Computed values

Compound & Symmetry & System & Functional & Result \\
\hline
NbCoMo4 & Cmm2 & +0.8% biaxial strain in the (001) plane & MS0 & near-Fermi-level density of states (DOS, window half-width ≈ 0.2 eV) 0.689 states/eV per atom \\
barium palladium phosphide BaPdP & P6$_{3}$/mmc & constrained to the BaCuP lattice & r2SCAN & near-Fermi-level density of states (DOS, window half-width ≈ 0.2 eV) 0.624 states/eV per atom; ħω_p (directional average) 4.539 eV; intraband plasma frequency ω$_{p}$ (E ∥ ab) 5.477 eV; ω$_{p}$ ∥ c 1.347 eV; orientationally averaged ρλ figure of merit 16.28 10⁻¹⁶ Ω m²; (ρλ)_ab 11.55 10⁻¹⁶ Ω m² \\